First-principles data

IrF₆ on Zn/Ir(111) at an Zn precoverage of 15.5 atoms/nm², slab cell with a surface area of 1.03 nm² by rev-vdW-DF2 → shortest Ir–Zn bond length between adsorbate and surface 2.49 angstrom, shortest F–Zn bond length between adsorbate and surface 2.12 angstrom, largest Ir-F bond length inside the adsorbate 2.21 angstrom
second transition state in the aqueous cleavage of the Si-O bond of Si(OH)2-O in the ring Si(OH)2O(Si(OH)2O)2 (a cluster model of strained SiO2) by acid hydrolysis with H3O⁺, 3 further explicit waters, etchant at 1 mol/L, associative path; at this point: H transfer by ωB97M-V/SMD//B3LYP-D4 → Si-O Wiberg bond order (bond to the leaving group) 0.42, charge of the central Si in Knizia's intrinsic atomic orbital scheme 1.90 e, IAO charge on the leaving O -0.90 e
the reaction Al(CH3)3* + MoO2Cl2* → Al(CH3)3Cl* + MoO2Cl* on Mo(111) by harmonic transition-state theory on optB88-vdW//rev-vdW-DF2 (remark: the same calculation in rev-vdW-DF2 missed its lab check on barriers; only an estimate, as no saddle converged) → log10(kf/s⁻¹) at 200 °C, per site at unit coverages -8.4, log10(kf/s⁻¹) at 300 °C, per site at unit coverages -4.7, log10(kf/s⁻¹) at 400 °C, per site at unit coverages -2.1, log10 of the reverse rate constant in s⁻¹ at 300 °C, per site at unit coverages 1.2
α-cristobalite SiO₂(101) slab with single (Q3) silanols at a coverage of 4.9 nm⁻², surface O atom (bonded to H and Si, and to Hf of the adsorbate; level with the adsorbate-free surface's top heavy atom) beside intact adsorbed Hf(OiPr)4, at a coverage of 0.61/nm² by r²SCAN ΔSCF on r²SCAN+rVV10 geometries (remark: its lab check passed, but had no case like this; at best metastable, as a reacted form is lower) → O 1s XPS binding energy referred to the vacuum level of the surface before adsorption and calibrated to a single measured peak 538.83 eV, oxygen 1s core-electron binding energy shift (ΔCEBE) from the same level in the substrate 0.86 eV, O 1s core-level shift excluding final-state screening, relative to the same line of the substrate 0.75 eV, O 1s core-level shift from the substrate line (final-state part only) 0.11 eV
Si(111) whose top-layer Si atoms each carry one H, etch step (*Si)SiH2(OH) + HF(g) + H2O(g) → *SiH + H2O(g) + SiH2F(OH)(g) (HF breaking the last Si-Si back bond, with H2O as the proton's relay), 1.15 nm² slab cell by ωB97M-V//r²SCAN+rVV10 with a CCSD(T) cluster correction (remark: r2SCAN+rVV10 missed its lab check on barriers) → activation energy Ea, referenced to the adsorbed state 1.52 eV, relative energy of the transition state, with the separated reactants as zero 0.68 eV, activation energy of the reverse reaction, measured from the adsorbed products 2.38 eV
amorphous oxide with a metal composition of In:Ga:Zn = 2:2:1, O atom (bonded to 1 In and 2 Ga; 3.24 Å from the defect) at interstitial H (charge -1; as a hydroxyl; nearest metals Ga at 2.6 Å, In at 2.6 Å, Ga at 2.6 Å, In at 2.7 Å and Ga at 3.1 Å) by DFT (r2SCAN) (remark: such values missed their lab check; a learned potential made the glass; it may ionize in a larger cell; metals trap two of the electrons, and in HSE06 such forms are almost never as stable as charge +1) → ¹⁷O C_Q 5.57 MHz, electric field gradient asymmetry parameter 0.40
Al₂O₃ (amorphous, 7.2 surface OH per nm²), intact adsorbed 1,2,4-triazole, at a coverage of 0.90/nm² by r²SCAN on r²SCAN+rVV10 geometries (remark: one small patch, and a learned potential made the glass; the surface is metastable, as it has a lower form) → adsorption-induced vacuum level shift ΔE_vac (relative to the surface without adsorbate) -0.28 eV
amorphous oxide with a metal composition of In:Ga:Zn = 1:3:2, O atom (of a hydroxyl; neighbours Ga at 1.86 Å (which has 4 O), Ga at 1.87 Å (4 O); H at 1.046 Å; 1.05 Å from the defect) at interstitial H (charge -1; as a hydroxyl; nearest metals Ga at 2.4 Å, Ga at 2.4 Å, In at 2.6 Å, In at 2.6 Å and Ga at 3.0 Å) by DFT (r2SCAN) (remark: not checked against measurements; a learned potential made the glass; it may ionize in a larger cell; metals trap two of the electrons, and in HSE06 such forms are almost never as stable as charge +1; without the cell's charged background, about 0.2 eV higher per unit of positive charge; with the core hole its sign may differ) → O 1s BE shift (initial state only) vs. mean O BE of the defect-free film 0.95 eV, initial-state chemical shift of the O 1s XPS binding energy from the same atom's defect-free value 0.93 eV
N + Fe system (two neutral atoms in free space), zero of energy at infinitely separated atoms, lowest electronic state obtained by scalar-relativistic MP2 (remark: not checked against measurements) → potential energy of interaction with the atoms 0.4 Å apart 746.4 eV, potential energy of interaction with the atoms 0.45 Å apart 537.8 eV, potential energy of interaction with the atoms 0.5 Å apart 385.6 eV, potential energy of interaction with the atoms 0.6 Å apart 193.8 eV, potential energy of interaction with the atoms 0.7 Å apart 99.20 eV, potential energy of interaction with the atoms 0.8 Å apart 51.71 eV
complexation equilibrium [Cd(H₂O)₇]²⁺ + C₃H₃N₂⁻ ⇌ [Cd(C₃H₄N₂)(OH)(H₂O)₄]⁺ + 2 H₂O in water, ligand, in any protonation state: imidazole by ωB97M-V/SMD//B3LYP-D4 with no outer waters (remark: this method missed its lab check; the method's mean absolute error on like measurements is 8.1 log units) → common logarithm of the equilibrium binding constant at 25 °C 11.5, standard molar Gibbs energy of reaction at 25 °C -65.9 kJ mol⁻¹
the reaction CH2NH* → CH2N* + H* on Pt(111) by harmonic transition-state theory on r²SCAN+rVV10//rev-vdW-DF2 (remark: the same calculation in rev-vdW-DF2 missed its lab check on barriers) → log₁₀ of the forward rate constant kf (s⁻¹) at 200 °C 1.2, log₁₀ of the forward rate constant kf (s⁻¹) at 300 °C 3.4, log₁₀ of the forward rate constant kf (s⁻¹) at 400 °C 5.0, log10 of the reverse rate constant in s⁻¹ at 300 °C, per site at unit coverages 1.6, reactive sticking coefficient at 300 °C (log10) 0.0
interstitial C at the Σ7 (321)[-111] symmetric tilt grain boundary in CsCl-type NiAl, GB solute coverage = 1.09 atoms nm⁻² by PBEsol + Landauer transport (remark: the same calculation in r2SCAN missed its lab check on pure metals' clean boundaries; may not be converged) → impurity-induced excess boundary resistance (resistance × area) 0.141 fΩ m², area-specific resistance 0.850 fΩ m², R̄ 47.1 %, areal Landauer conductance 0.5542 ×10¹⁵ S/m²
SiO₂ on strained Si₀.₇₅Ge₀.₂₅(110), lattice-matched in-plane to Si, Si dangling bond (backed by three Si, a centre of the Pb family) with N in place of the Si near the interface, Si₀.₇₅Ge₀.₂₅ side of interface 2, d = 0.8 Å by DFT (r2SCAN) (remark: one site in one model; not checked against measurements) → passivation reaction energy (negative if exothermic) exchanging atoms with N2 molecules and Si (Fermi level at mid-gap of Si0.75Ge0.25) -1.53 eV
m-HfO₂, As_{Hf} defect, defects of charge -1, no scattering by free electrons or holes, mean over crystal directions by HSE06 (partly with r²SCAN force constants) + T-matrix and Boltzmann transport (remark: the same calculation in r2SCAN missed its lab check on dopants that give free carriers; the defect's scattering is probably a little low; the host's anharmonic force constants fit less well than usual) → threshold defect concentration (10% decrease in lattice thermal conductivity κ_lat, 300 K) 9.4e+19 per cm³
gas-phase reaction [AlH2Br]2 → 2 AlH2Br by CCSD(T)//PBE0-D3(BJ) (remark: not checked against measurements) → Δ_dissH(298 K) 123.3 kJ mol⁻¹
amorphous In-Ga-Zn oxide (In:Ga:Zn = 2:1:1), In atom (neighbours O at 2.02, 2.10, 2.12, 2.14 and 2.17 Å; nearest metal Ga at 3.11 Å), defect-free, quenched sample 2 by HSE06 ΔSCF on r²SCAN geometries (remark: not checked against measurements; a learned potential made the glass) → In 3d core-level shift (CLS) from the mean In binding energy in the pristine film -0.23 eV
vacancy V_W in free-standing ML 2H-WSe₂ (2% tensile biaxial strain) by r²SCAN+rVV10 with spin–orbit coupling (remark: such values missed their lab check) → E(-2/-1) - E_VBM 1.52 eV, E_CBM - E(-2/-1) -0.36 eV, (-1/-2) transition level referenced to vacuum -3.64 eV
gas-phase ion-pair formation e⁻ + Al(iBu)2 → Al(iBu)⁺ + iBu⁻ + e⁻ by ωB97M-V//ωB97X-D3(BJ) (remark: not checked against measurements) → thermodynamic energy threshold E_thr at 0 K 8.77 eV
amorphous oxide with a metal composition of In:Ga:Zn = 1:1:4, 48 Zn atoms, defect-free quenched configuration #4 by r²SCAN with semicore states (remark: such values missed their lab check; a learned potential made the glass) → mean absolute C_Q(⁶⁷Zn) (all sites) 22.3 MHz, average magnitude of C_Q(⁶⁷Zn) for the 42 Zn atoms bonded to 4 O 22.1 MHz, average magnitude of C_Q(⁶⁷Zn) for the 6 Zn atoms bonded to 5 O 23.7 MHz
the gas-phase dissociative electron attachment e⁻ + MeCp → C5H4⁻ (SMILES [C]1C=CC=C1) + CH3, parent molecule: methylcyclopentadienyl radical by ωB97M-V//ωB97X-D3(BJ) (remark: not checked against measurements) → thermodynamic energy threshold E_thr at 0 K 2.83 eV
amorphous oxide with a metal composition of In:Ga:Zn = 3:2:1, O atom (bonded to 2 In, 1 Ga and 1 Zn; 2.53 Å from the defect) at an O vacancy holding one H (charge -1; as H on metal; the missing O was bonded to 2 In and 2 Ga; nearest metals In at 2.0 Å, In at 2.3 Å, Ga at 2.3 Å, Ga at 2.3 Å and In at 2.9 Å) by DFT (r2SCAN) (remark: such values missed their lab check; a learned potential made the glass; it may ionize in a larger cell; metals trap two of the electrons, and in HSE06 such forms are almost never as stable as charge +1) → ¹⁷O C_Q 2.37 MHz, electric field gradient asymmetry parameter 0.48
reaction Ti(N(CH3)2)2Cl2* + H* → Ti(N(CH3)2)Cl2* + HN(CH3)2* on Al-terminated Al3Ti(110) by optB88-vdW//rev-vdW-DF2 (remark: this method puts whole depositions too far uphill) → ΔEr (each adsorbed species calculated separately) 0.06 eV
oxidative attack of HO₂⁻ on the Si–Si bond of the SiHF₂–SiH₃ cluster model of Si in water, 3 extra explicit H2O, [etchant] = 1 M, multistep oxidation pathway by PBE0-D3(BJ)/SMD//B3LYP-D4 (remark: this method missed its lab check) → Gibbs free energy of the reactant complex relative to the separated reactants at 25 °C 23.4 kJ mol⁻¹, Gibbs free energy at 25 °C of adduct intermediate Int1 referenced to the infinitely separated reactants 8.6 kJ mol⁻¹, Gibbs energy of the second transition state relative to the separated reactants (Si-O forms and Si-O breaks, 25 °C) 26.9 kJ/mol, Gibbs energy of the second intermediate relative to the separated reactants (with the bond whole, 25 °C) 9.6 kJ/mol, relative free energy ΔG of the adduct INT3 at 25 °C with the separated reactants as reference -46.1 kJ mol⁻¹, Gibbs energy of the fourth transition state relative to the separated reactants (Si-O forms, Si-Si breaks and O-O breaks, 25 °C) -18.9 kJ/mol
aqueous SiH-NH at a corner of the cage Si4(NH)6, whose other corners bear H, reactant, before attack at the bond written as a dash by ωB97M-V/SMD//B3LYP-D4 → Si-N Wiberg bond order (bond to the leaving group) 0.76, charge of the central Si in Knizia's intrinsic atomic orbital scheme 1.47 e, IAO charge on the leaving N -1.20 e, HOMO level -9.244 eV, lowest virtual orbital energy εL (possibly a diffuse state) 0.757 eV